Computed values

According to GGA-PBE, rhombohedral tetraaluminium tricarbide (-1.6% biaxial strain parallel to (0001)) has a hole conductivity effective mass (directional harmonic mean) of 0.745 m_0, a ΔE vs. the undeformed cell of 8.192 meV atom⁻¹ and an average in-plane normal stress (+ tensile, − compressive) of -7.233 GPa. According to TPSS, HfTiVN3 (space group P3m1) has a density of states N(E) averaged over approximately EF ± 0.4 eV of 0.523 states/eV per atom. According to SevenNet-0 (machine-learned potential), In6P5As (space group P-4m2) has a bulk modulus of 56 GPa. At the GGA-PBEsol level, LaYCO (space group R3m, no. 160) shows a volumetric mass density of 6.363 g/cm^3, an average distance from each atom to its closest neighbor of 2.492 Å, an a of 3.608 Å, a c of 17.77 Å and an average distance from the Y site to its 6 nearest neighbors of 2.488 Å.